Computed values

r2SCAN+rVV10 gives LiBi3Te2 (R-3m) a LSPR quality factor −ε′/ε″ (λ = 350 nm) of 0.94, a reflectance at 350 nm of 67 % and a reflectance difference between polarizations at 350 nm of 6 points.